r²SCAN with a full core hole run on amorphous ternary oxide containing gallium and zinc in a mole ratio of 5 to 1, O atom (of a hydroxyl; neighbours Ga at 1.92 Å (which has 5 O), Ga at 1.95 Å (4 O); H at 0.989 Å; 0.99 Å from the defect) at interstitial H (charge +1; as a hydroxyl; nearest metals Ga at 2.4 Å, Ga at 2.4 Å, Ga at 2.4 Å, Ga at 2.5 Å and Ga at 2.9 Å), 1 eV broadening, energy scale calibrated to ZnO's measured peak (remark: such values missed their lab check; a learned potential made the glass) finished: rising-edge energy at 0.25 Mb in the O K-edge absorption spectrum = 534.43 eV, intensity-weighted mean energy of the O K-edge absorption (528–548 eV) = 539.62 eV, O K-edge XAS peak position (only peak) = 538.5 eV
LAK with a full core hole on r²SCAN geometries run on amorphous oxide with a metal composition of In:Ga:Zn = 1:3:2, O atom (neighbours Zn at 1.92 Å (which has 4 O), Zn at 1.93 Å (4 O), In at 2.05 Å (6 O)), defect-free, quenched sample 6, 1 eV broadening, energy scale calibrated to ZnO's measured peak (remark: such values missed their lab check; a learned potential made the glass) finished: rising-edge energy at 0.25 Mb in the O K-edge absorption spectrum = 531.52 eV, intensity-weighted mean energy of the O K-edge absorption (528–548 eV) = 538.14 eV, energy of the 1st of 3 peaks in the oxygen K-edge X-ray absorption spectrum = 534.2 eV, absorption peak position E_peak at the O K edge (peak 2 of 3) = 538.7 eV, O K-edge XANES peak position (peak 3 of 3) = 540.4 eV
LAK with a full core hole on r²SCAN geometries run on amorphous ternary oxide containing indium and zinc in a mole ratio of 1 to 5, O atom (neighbours Zn at 1.91 Å (which has 4 O), Zn at 1.96 Å (3 O), Zn at 2.03 Å (4 O), In at 2.16 Å (5 O); 2.51 Å from the defect) at an O vacancy (charge 0; the missing O was bonded to 1 In and 3 Zn; nearest metals Zn at 1.7 Å, Zn at 1.7 Å, Zn at 1.7 Å, In at 2.5 Å and In at 3.4 Å), 1 eV broadening, energy scale calibrated to ZnO's measured peak (remark: such values missed their lab check; a learned potential made the glass) finished: rising-edge energy at 0.25 Mb in the O K-edge absorption spectrum = 531.83 eV, intensity-weighted mean energy of the O K-edge absorption (528–548 eV) = 538.52 eV, energy of the 1st of 2 peaks in the oxygen K-edge X-ray absorption spectrum = 535.3 eV, absorption peak position E_peak at the O K edge (peak 2 of 2) = 537.8 eV
r²SCAN with half a core hole run on a-In2O3, O atom (neighbours In at 2.11 Å (which has 5 O), In at 2.19 Å (6 O), In at 2.31 Å (6 O), In at 2.34 Å (6 O), In at 2.62 Å (6 O); 2.44 Å from the defect) at an O vacancy (charge +2; the missing O was bonded to 3 In; nearest metals In at 2.2 Å, In at 2.3 Å, In at 2.4 Å, In at 3.1 Å and In at 3.2 Å), 1 eV broadening, energy scale calibrated to ZnO's measured peak (remark: such values missed their lab check; a learned potential made the glass) finished: rising-edge energy at 0.25 Mb in the O K-edge absorption spectrum = 531.44 eV, intensity-weighted mean energy of the O K-edge absorption (528–548 eV) = 538.14 eV, energy of the 1st of 3 peaks in the oxygen K-edge X-ray absorption spectrum = 533.7 eV, absorption peak position E_peak at the O K edge (peak 2 of 3) = 538.6 eV, O K-edge XANES peak position (peak 3 of 3) = 542.9 eV
LAK with a full core hole on r²SCAN geometries run on amorphous ternary oxide containing indium and gallium in a mole ratio of 2 to 1, O atom (neighbours Ga at 1.87 Å (which has 5 O), In at 2.07 Å (6 O), In at 2.07 Å (5 O)), defect-free, quenched sample 8, 1 eV broadening, energy scale calibrated to ZnO's measured peak (remark: such values missed their lab check; a learned potential made the glass) finished: rising-edge energy at 0.25 Mb in the O K-edge absorption spectrum = 532.18 eV, intensity-weighted mean energy of the O K-edge absorption (528–548 eV) = 538.89 eV, energy of the 1st of 3 peaks in the oxygen K-edge X-ray absorption spectrum = 534.1 eV, absorption peak position E_peak at the O K edge (peak 2 of 3) = 540.8 eV, O K-edge XANES peak position (peak 3 of 3) = 544.9 eV
r²SCAN with half a core hole run on amorphous In-Ga-Zn oxide (In:Ga:Zn = 1:2:1), O atom (of a hydroxyl; neighbours Ga at 2.03 Å (which has 5 O), Zn at 2.04 Å (4 O), In at 2.16 Å (6 O); H at 0.994 Å; 0.99 Å from the defect) at interstitial H (charge +1; as a hydroxyl; nearest metals Zn at 2.4 Å, Ga at 2.5 Å, In at 2.7 Å, Zn at 2.8 Å and Zn at 2.9 Å), 1 eV broadening, energy scale calibrated to ZnO's measured peak (remark: such values missed their lab check; a learned potential made the glass) finished: rising-edge energy at 0.25 Mb in the O K-edge absorption spectrum = 534.24 eV, intensity-weighted mean energy of the O K-edge absorption (528–548 eV) = 540.51 eV, energy of the 1st of 2 peaks in the oxygen K-edge X-ray absorption spectrum = 536.4 eV, absorption peak position E_peak at the O K edge (peak 2 of 2) = 540.6 eV
r²SCAN with a full core hole run on amorphous ternary oxide containing indium and zinc in a mole ratio of 5 to 1, O atom (neighbours In at 2.09 Å (which has 5 O), In at 2.13 Å (5 O), In at 2.20 Å (6 O), In at 2.28 Å (5 O)), defect-free, quenched sample 2, 1 eV broadening, energy scale calibrated to ZnO's measured peak (remark: such values missed their lab check; a learned potential made the glass) finished: rising-edge energy at 0.25 Mb in the O K-edge absorption spectrum = 531.36 eV, intensity-weighted mean energy of the O K-edge absorption (528–548 eV) = 538.41 eV, energy of the 1st of 2 peaks in the oxygen K-edge X-ray absorption spectrum = 532.9 eV, absorption peak position E_peak at the O K edge (peak 2 of 2) = 539.2 eV
r²SCAN with a full core hole run on amorphous Ga2O3, O atom (neighbours Ga at 1.83 Å (which has 4 O), Ga at 1.85 Å (4 O), Ga at 1.85 Å (4 O)), defect-free, quenched sample 8, 1 eV broadening, energy scale calibrated to ZnO's measured peak (remark: such values missed their lab check; a learned potential made the glass) finished: rising-edge energy at 0.25 Mb in the O K-edge absorption spectrum = 533.55 eV, intensity-weighted mean energy of the O K-edge absorption (528–548 eV) = 539.07 eV, energy of the 1st of 2 peaks in the oxygen K-edge X-ray absorption spectrum = 535.2 eV, absorption peak position E_peak at the O K edge (peak 2 of 2) = 537.5 eV
r²SCAN with a full core hole run on amorphous Ga-Zn oxide (Ga:Zn = 1:1), O atom (neighbours Ga at 1.84 Å (which has 4 O), Zn at 1.90 Å (4 O), Zn at 1.92 Å (5 O)), defect-free, quenched sample 4, 1 eV broadening, energy scale calibrated to ZnO's measured peak (remark: such values missed their lab check; a learned potential made the glass) finished: rising-edge energy at 0.25 Mb in the O K-edge absorption spectrum = 532.48 eV, intensity-weighted mean energy of the O K-edge absorption (528–548 eV) = 538.64 eV, energy of the 1st of 3 peaks in the oxygen K-edge X-ray absorption spectrum = 534.7 eV, absorption peak position E_peak at the O K edge (peak 2 of 3) = 536.3 eV, O K-edge XANES peak position (peak 3 of 3) = 540.6 eV
r²SCAN with half a core hole run on amorphous ternary oxide containing indium and zinc in a mole ratio of 2 to 1, O atom (neighbours In at 2.13 Å (which has 5 O), In at 2.14 Å (5 O), In at 2.14 Å (5 O), In at 2.38 Å (6 O)), defect-free, quenched sample 7, rearranged to a lower form, 1 eV broadening, energy scale calibrated to ZnO's measured peak (remark: such values missed their lab check; a learned potential made the glass) finished: rising-edge energy at 0.25 Mb in the O K-edge absorption spectrum = 531.56 eV, intensity-weighted mean energy of the O K-edge absorption (528–548 eV) = 538.34 eV, energy of the 1st of 3 peaks in the oxygen K-edge X-ray absorption spectrum = 533.4 eV, absorption peak position E_peak at the O K edge (peak 2 of 3) = 537.5 eV, O K-edge XANES peak position (peak 3 of 3) = 545.3 eV
LAK with a full core hole on r²SCAN geometries run on amorphous In-Ga-Zn oxide (In:Ga:Zn = 1:3:6), O atom (of those within 4 Å) whose 1s level changes most at an O vacancy (charge +2) (remark: such values missed their lab check; a learned potential made the glass; some sites aren't minima in HSE06; most sites include a lasting rearrangement of the glass) finished: photon energy at which the O K-edge absorption cross-section rises to 0.25 Mb (mean of 37 sites, 1 eV broadening, calibrated on the experimental ZnO peak) = 531.98 eV, minimum O K-edge absorption onset over 37 sites (cross-section threshold 0.25 Mb, 1 eV broadening, calibrated to the measured ZnO peak) = 530.78 eV, upper end of the range of oxygen K-edge onsets across 37 sites (defined at 0.25 Mb, 1 eV spectral broadening, energy axis calibrated with the measured ZnO peak) = 532.73 eV, 1σ scatter of the O K-edge XAS onset over 37 sites = 0.45 eV, mean O K-edge leading-edge position at 0.25 Mb for the 4 sites with 2 Ga and 1 Zn in the first coordination shell (1 eV broadening, calibrated to the experimental ZnO peak position) = 532.21 eV, mean O K-edge leading-edge position at 0.25 Mb for the 3 sites with 2 Ga and 2 Zn in the first coordination shell (1 eV broadening, calibrated to the experimental ZnO peak position) = 532.36 eV
r²SCAN with a full core hole run on amorphous oxide with a metal composition of In:Ga:Zn = 5:1:6, O atom (neighbours Ga at 1.89 Å (which has 4 O), Zn at 1.96 Å (4 O), In at 2.24 Å (5 O), Zn at 2.27 Å (5 O)), defect-free, quenched sample 6, 1 eV broadening, energy scale calibrated to ZnO's measured peak (remark: such values missed their lab check; a learned potential made the glass) finished: rising-edge energy at 0.25 Mb in the O K-edge absorption spectrum = 532.29 eV, intensity-weighted mean energy of the O K-edge absorption (528–548 eV) = 538.32 eV, O K-edge XAS peak position (only peak) = 535.0 eV
r²SCAN with a full core hole run on amorphous ternary oxide containing indium and gallium in a mole ratio of 1 to 5, mean spectrum of 8 random O atoms, defect-free, quenched sample 5, 1 eV broadening, energy scale calibrated to ZnO's measured peak (remark: such values missed their lab check; a learned potential made the glass) finished: rising-edge energy at 0.25 Mb in the O K-edge absorption spectrum = 532.67 eV, intensity-weighted mean energy of the O K-edge absorption (528–548 eV) = 538.82 eV, energy of the 1st of 2 peaks in the oxygen K-edge X-ray absorption spectrum = 534.5 eV, absorption peak position E_peak at the O K edge (peak 2 of 2) = 537.8 eV
LAK with a full core hole on r²SCAN geometries run on amorphous oxide with a metal composition of In:Ga:Zn = 1:4:1, O atom (neighbours Ga at 1.85 Å (which has 4 O), Zn at 1.89 Å (4 O), In at 2.05 Å (5 O); 3.82 Å from the defect) at an O vacancy (charge +2; the missing O was bonded to 1 In and 2 Ga; nearest metals Ga at 1.7 Å, Ga at 2.1 Å, In at 2.8 Å, Zn at 3.0 Å and Ga at 3.4 Å), 1 eV broadening, energy scale calibrated to ZnO's measured peak (remark: such values missed their lab check; a learned potential made the glass) finished: rising-edge energy at 0.25 Mb in the O K-edge absorption spectrum = 531.57 eV, intensity-weighted mean energy of the O K-edge absorption (528–548 eV) = 538.91 eV, energy of the 1st of 4 peaks in the oxygen K-edge X-ray absorption spectrum = 533.0 eV, absorption peak position E_peak at the O K edge (peak 2 of 4) = 534.5 eV, O K-edge XANES peak position (peak 3 of 4) = 540.4 eV, position of the 4th of 4 absorption peaks at the O K edge = 542.2 eV
LAK with a full core hole on r²SCAN geometries run on amorphous ternary oxide containing indium and gallium in a mole ratio of 1 to 1, O atom (of a hydroxyl; neighbours In at 2.11 Å (which has 5 O), In at 2.12 Å (6 O); H at 0.973 Å; 0.97 Å from the defect) at interstitial H (charge +1; as a hydroxyl; nearest metals In at 2.7 Å, In at 2.7 Å, In at 2.8 Å, Ga at 3.0 Å and Ga at 3.4 Å), 1 eV broadening, energy scale calibrated to ZnO's measured peak (remark: such values missed their lab check; a learned potential made the glass) finished: rising-edge energy at 0.25 Mb in the O K-edge absorption spectrum = 533.26 eV, intensity-weighted mean energy of the O K-edge absorption (528–548 eV) = 539.48 eV, energy of the 1st of 3 peaks in the oxygen K-edge X-ray absorption spectrum = 534.9 eV, absorption peak position E_peak at the O K edge (peak 2 of 3) = 537.3 eV, O K-edge XANES peak position (peak 3 of 3) = 538.8 eV
r²SCAN with a full core hole run on amorphous ternary oxide containing gallium and zinc in a mole ratio of 2 to 1, O atom (of those within 4 Å) whose 1s level changes most at an O vacancy (charge +2) (remark: such values missed their lab check; a learned potential made the glass; some sites include a lasting rearrangement of the glass) finished: photon energy at which the O K-edge absorption cross-section rises to 0.25 Mb (mean of 34 sites, 1 eV broadening, calibrated on the experimental ZnO peak) = 532.58 eV, minimum O K-edge absorption onset over 34 sites (cross-section threshold 0.25 Mb, 1 eV broadening, calibrated to the measured ZnO peak) = 531.51 eV, upper end of the range of oxygen K-edge onsets across 34 sites (defined at 0.25 Mb, 1 eV spectral broadening, energy axis calibrated with the measured ZnO peak) = 533.19 eV, 1σ scatter of the O K-edge XAS onset over 34 sites = 0.37 eV, mean O K-edge leading-edge position at 0.25 Mb for the 14 sites with 2 Ga and 1 Zn in the first coordination shell (1 eV broadening, calibrated to the experimental ZnO peak position) = 532.56 eV, mean O K-edge leading-edge position at 0.25 Mb for the 3 sites with 2 Ga and 2 Zn in the first coordination shell (1 eV broadening, calibrated to the experimental ZnO peak position) = 532.93 eV
LAK with a full core hole on r²SCAN geometries run on amorphous In-Ga-Zn oxide (In:Ga:Zn = 3:1:1), O atom (neighbours Ga at 1.89 Å (which has 4 O), Zn at 2.03 Å (4 O), In at 2.23 Å (5 O), In at 2.39 Å (6 O)), defect-free, quenched sample 5, 1 eV broadening, energy scale calibrated to ZnO's measured peak (remark: such values missed their lab check; a learned potential made the glass) finished: rising-edge energy at 0.25 Mb in the O K-edge absorption spectrum = 531.63 eV, intensity-weighted mean energy of the O K-edge absorption (528–548 eV) = 538.37 eV, energy of the 1st of 4 peaks in the oxygen K-edge X-ray absorption spectrum = 532.8 eV, absorption peak position E_peak at the O K edge (peak 2 of 4) = 534.0 eV, O K-edge XANES peak position (peak 3 of 4) = 537.9 eV, position of the 4th of 4 absorption peaks at the O K edge = 541.6 eV
r²SCAN with half a core hole run on amorphous Ga-Zn oxide (Ga:Zn = 1:2), O atom (neighbours Zn at 1.93 Å (which has 4 O), Ga at 2.00 Å (5 O), Zn at 2.01 Å (4 O), Zn at 2.04 Å (5 O)), defect-free, quenched sample 5, 1 eV broadening, energy scale calibrated to ZnO's measured peak (remark: such values missed their lab check; a learned potential made the glass) finished: rising-edge energy at 0.25 Mb in the O K-edge absorption spectrum = 531.90 eV, intensity-weighted mean energy of the O K-edge absorption (528–548 eV) = 539.20 eV, energy of the 1st of 4 peaks in the oxygen K-edge X-ray absorption spectrum = 535.0 eV, absorption peak position E_peak at the O K edge (peak 2 of 4) = 538.6 eV, O K-edge XANES peak position (peak 3 of 4) = 541.3 eV, position of the 4th of 4 absorption peaks at the O K edge = 546.6 eV
LAK with a full core hole on r²SCAN geometries run on amorphous oxide with a metal composition of In:Ga:Zn = 2:3:1, O atom (neighbours Ga at 1.82 Å (which has 4 O), Zn at 1.94 Å (4 O), In at 2.13 Å (5 O)), defect-free, quenched sample 5, 1 eV broadening, energy scale calibrated to ZnO's measured peak (remark: such values missed their lab check; a learned potential made the glass) finished: rising-edge energy at 0.25 Mb in the O K-edge absorption spectrum = 532.05 eV, intensity-weighted mean energy of the O K-edge absorption (528–548 eV) = 538.40 eV, energy of the 1st of 3 peaks in the oxygen K-edge X-ray absorption spectrum = 533.4 eV, absorption peak position E_peak at the O K edge (peak 2 of 3) = 536.8 eV, O K-edge XANES peak position (peak 3 of 3) = 542.4 eV
r²SCAN with a full core hole run on low-density a-InGaZnO4 model with ρ = 5.24 g·cm⁻³, O atom (neighbours Ga at 1.84 Å (which has 4 O), In at 2.08 Å (5 O), In at 2.18 Å (5 O)), defect-free, quenched sample 6, 1 eV broadening, energy scale calibrated to ZnO's measured peak (remark: such values missed their lab check; a learned potential made the glass) finished: rising-edge energy at 0.25 Mb in the O K-edge absorption spectrum = 531.98 eV, intensity-weighted mean energy of the O K-edge absorption (528–548 eV) = 538.27 eV, energy of the 1st of 3 peaks in the oxygen K-edge X-ray absorption spectrum = 533.7 eV, absorption peak position E_peak at the O K edge (peak 2 of 3) = 536.3 eV, O K-edge XANES peak position (peak 3 of 3) = 546.5 eV